Crystal & Space group & Method & Density of states at the Fermi level [per eV per atom] \\
\hline
La2RhPd3Ga4 & P-4m2 & r2SCAN & 0.65 \\
Y2TaPt3Si4 & P-4m2 & r2SCAN & 0.39 \\
TiIrZn & P-3m1 & r2SCAN & 0.23 \\
MnTi3(PO4)6 & R3 & r2SCAN+U & 0.25 \\